{"formula": "CsMgAlF6", "sg": "Imma, #74", "xc": "r²SCAN", "ΔE_hull [meV per atom]": 0.0, "cohesive energy [eV/atom]": 5.01, "D_calc [g/cm3]": 3.90}
{"formula": "Sr2NiPdO5", "sg": "Cmc2_1, #36", "xc": "r2SCAN+U", "ΔE_hull [meV per atom]": 104, "D_calc [g/cm3]": 5.83}